First-principles data

Task: estimate the r2SCAN meta-GGA result for ZrZnIn (Amm2).
Answer: interband contribution to ε$_2$ at 3 eV 15 and interband contribution to ε$_2$ at 5 eV 11

Task: estimate the r2SCAN meta-GGA result for C14S4F8 (P21/c).
Answer: r2SCAN-calculated gap in the absence of spin-orbit effects 2.44 eV

Q: What does r2SCAN+rVV10 shifted to the HSE06 gap give for Rb$_4$FeS$_4$ (P4$_2$/nmc)?
A: The refractive index extrapolated to infinite wavelength is 2.31, the electronic contribution to the dielectric constant is 5.33, the RI at 589 nm is 2.01, the Δn (long-wavelength limit) is 0.258, the 589 nm birefringence is 0.114 and the E$_{onset}$ (direct absorption, α = 1/μm) is 0.83 eV.

Task: estimate the r2SCAN+rVV10 result for KBrCl$_6$ (C2/m).
Answer: electron effective mass along b 0.60 m0 and m$_e$* at 23° from the ab-plane normal 0.61 m0

Task: estimate the r2SCAN meta-GGA result for Ti2Pd2Zn (P4/mbm).
Answer: color coordinate L* 83, redness (a*) -3, CIE b* 7 and CIELAB chroma C* 7

Task: estimate the r2SCAN shifted to the HSE06 gap result for SrGd2O4 (Fd-3m).
Answer: refractive index extrapolated to infinite wavelength 1.88, electronic contribution to the dielectric constant 3.53, RI at 589 nm 1.91, Abbe number 37, E$_{onset}$ (direct absorption, α = 1/μm) 5.23 eV and calculated absorption onset relative to the band gap 0.34 eV

Q: What does r2SCAN+rVV10 give for Co$_2$HfTe$_3$ (P2$_1$/m)?
A: The largest spin magnetic moment in an atom-centered sphere is 1.85 Bohr magnetons.

Task: estimate the r2SCAN meta-GGA result for Ni2AgIn2 (P4/mbm).
Answer: electric field gradient (EFG) V$_{zz}$ at indium nuclei 10.4 ×10²¹ V/m², EFG asymmetry parameter η at the In site 0.80, absolute value of eQV_zz/h at the indium nucleus 194 MHz and maximum indium nuclear quadrupole resonance (NQR) frequency 30.6 MHz